- TiClF in P63/mmc, (11-20) surface, 6.1 Å film: GGA-PBEsol electronic DOS in a window of about ±0.2 eV centered on the Fermi energy 0.702 states/eV per atom, spin polarisation of the electronic states near the Fermi level 9.50 %, largest atomic spin magnetic moment 0.694 Bohr magnetons
- Mg4SnGeSi2N8 in P1, neutral silicon vacancy (V_{Si}) (site 1 of 2), 32 atoms per supercell, pure elements as reference: PET-OMat-S (machine-learned potential) formation enthalpy 10.9 eV
- Li4MgHg2Ge in R3m, (11-20) face, 4.6 Å thick layer: PET-MAD-S 1.6 (machine-learned potential) surface energy 0.6 J/m^2
- ScYN2, (11-20) surface slab, ~8 Å thick, outermost Sc replaced by Al: GGA-PBE conduction band minimum below the vacuum level 2.0 eV
- NbSi2 in P3212, neutral niobium vacancy (V_{Nb}), 27 atoms/cell: GGA-PBE electronic DOS in a window of about ±0.4 eV centered on the Fermi energy 0.333 states/eV per atom
- CsI3 in Pnma, iodine-site sulfur (S_{I}) (4-fold site), 1 of 24 replaced: r²SCAN total magnetic moment per cell 1 Bohr magnetons, largest atomic spin magnetic moment 0.281 Bohr magnetons
- anatase HfO2, (001) face, 5.3 Å thick layer: HSE IP 6.9 eV
- SnGe3SeSTe2 in Pm: GGA-PBE heat of formation -0.2 eV atom⁻¹
- Ga5As4Sb in R3m: GGA-PBE elastic constant C44 32.92 GPa
- Ta3TiC4 in Pm-3m, Cl substituting for C (next to 6 Ta), 1 in 16: r²SCAN+SOC (remark: doubtful: it includes the strain energy of another functional's geometry) substitution energy E_sub 3.4 eV
- HfTiSi4 in Amm2, neutral silicon antisite on the hafnium site (Si_{Hf}), 30 atoms per supercell, pure elements as reference: GGA-PBE formation enthalpy 4.0 eV
- InGa2As2Sb in Cm, Si substituting for Ga, under -1% of biaxial strain in the (001) plane (on the ordered crystal's own axes), 1 in 10: PBE+D3 (remark: doubtful: it includes the strain energy of another functional's geometry) substitution energy E_sub 0.9 eV
- CuAl3 in R-3m, (11-20) surface, 7.1 Å film: GGA-PBEsol (remark: doubtful: it includes the strain energy of another functional's geometry) surface energy 1.3 J/m^2
- In3GaTe2Se2 in Cm, nanosheet, 1L: PBE+D3(BJ) (remark: doubtful) conduction band minimum below the vacuum level 4.3 eV
- ZnSiN2 in R3m, zinc-site gallium (Ga_{Zn}), 1 of 7 replaced: PBE+D3(BJ) lattice parameter along the a axis 3.078 Å, unit-cell parameter c 15.46 Å, mean distance between the dopant and its 4 nearest neighbours 1.927 Å, change in average atomic volume 0.576 %
- In4P3As in P1, indium-site cadmium (Cd_{In}) (site 1 of 4), 1 of 16 replaced: GGA-PBEsol lattice parameter along the a axis 4.182 Å, lattice constant b 7.269 Å, unit-cell parameter c 7.247 Å, mean distance between the dopant and its 4 nearest neighbours 2.558 Å, change in average atomic volume -0.285 %